Sn2O3 [C2/m, No. 12], isolated sheet, 2 layers by r²SCAN+D3(BJ) -> computed band-gap energy 2.01 eV
CaAu4Ag2 [I4/mmm], (101) surface, 12.8 Å film by r²SCAN+SOC (remark: doubtful: it includes the strain energy of another functional's geometry) -> specific surface energy 0.96 J m-2
LaIr2GeP [P4/nmm, No. 129], neutral antisite P on the Ir sublattice (4-fold site), 30-atom cell, from the pure elements by PET-OMat-S (machine-learned potential) -> ΔEf 1.15 eV
Ca2Pd2Ag [C2/m, No. 12], Ag-site Cu, 1 in 6 by r²SCAN -> a 9.552 Å, lattice constant b 5.746 Å, cell parameter along the c axis 4.447 Å, average distance from the dopant site to its 4 nearest neighbors 2.574 Å, change in cell volume per atom -0.945 %